Simulation summary

r2SCAN run on monoclinic Al3As2Ga3P4 [Cm, no. 8] (remark: doubtful: it includes the strain energy of another functional's geometry) finished: alloy formation enthalpy from the P1 parent compounds GaAlAs2 and GaAlP2 = 6.179 meV atom⁻¹